Calculated properties

## F-43m BN(110) with a P-3m1 MgCl2(0001) overlayer
r²SCAN+rVV10 results
interfacial work of separation: 0.23 J m⁻²
minimum distance across the interface d_min: 3.31 angstrom
interface dipole barrier: -0.01 eV

## P-31c Ti6O(10-11) on Cmcm ScSi(111)
r²SCAN+rVV10 results
interfacial work of separation: 3.10 J m⁻²
minimum distance across the interface d_min: 2.41 angstrom
contact potential difference: -0.51 eV

## P63/mmc BN(0001) on P-3m1 SnSe2(0001)
r²SCAN+rVV10 results
interfacial work of separation: 0.30 J m⁻²
minimum distance across the interface d_min: 3.40 angstrom
interface dipole barrier: -0.25 eV

## Fm-3m NbN(100) with a Fddd TiSi2(111) overlayer
r²SCAN+rVV10 results
interfacial work of separation: 1.66 J m⁻²
minimum distance across the interface d_min: 1.85 angstrom
contact potential difference: 1.44 eV

## P-3m1 MgAl2C2(0001) with a Cccm SrGa2Te4(010) overlayer
r²SCAN+rVV10 results
interfacial work of separation: 0.46 J m⁻²
minimum distance across the interface d_min: 2.99 angstrom
interface dipole barrier: -0.37 eV

## P63/mmc Ti2InN(0001) with a P-6m2 MoP(10-10) overlayer
r²SCAN+rVV10 results
interfacial work of separation: 4.85 J m⁻²
minimum distance across the interface d_min: 2.30 angstrom
contact potential difference: 0.52 eV

## Cmcm YSi(010) on P63/mmc Mo2GaC(10-10)
r²SCAN+rVV10 results
interfacial work of separation: 1.61 J m⁻²
minimum distance across the interface d_min: 2.46 angstrom
contact potential difference: -1.84 eV

## R-3m CuInO2(01-12) with an Im-3m K(110) overlayer
r²SCAN+rVV10 results
remark: this method failed a lab check: work of separation
interfacial work of separation: 0.86 J m⁻²

## P-4m2 AlGaAs2(001) [zincblende (100)] with an I4/mmm Ba4As2O(001) overlayer
r²SCAN+rVV10 results
interfacial work of separation: 0.95 J m⁻²
minimum distance across the interface d_min: 2.44 angstrom
interface dipole barrier: -1.83 eV

## Fd-3m LaMg2(111) with a Pm-3m MgAg(111) overlayer
r²SCAN+rVV10 results
interfacial work of separation: 1.96 J m⁻²
minimum distance across the interface d_min: 2.71 angstrom
contact potential difference: 0.81 eV

## P4mm BaTiO3(100) with an Im-3 IrP3(100) overlayer
r²SCAN+rVV10 results
interfacial work of separation: 1.18 J m⁻²
minimum distance across the interface d_min: 1.59 angstrom
interface dipole barrier: 3.53 eV

## Fddd Ag2SO4(001) on R-3m YOF(0001)
r²SCAN+rVV10 results
interfacial work of separation: 0.54 J m⁻²
minimum distance across the interface d_min: 2.28 angstrom
interface dipole barrier: 0.41 eV